Within rSCAN, hexagonal titanium phosphide in P63/mmc (remark: doubtful: it includes the strain energy of another functional's geometry) is found to have a ΔH_f of -1.33 eV atom⁻¹. In the lab, TiP (P63/mmc) shows a formation enthalpy of -283 kJ/mol (hexagonal, 298 K).

Within revTPSS, wurtzite Si0.5Ge0.5 is found to have a ΔH_f of 0.04 eV atom⁻¹.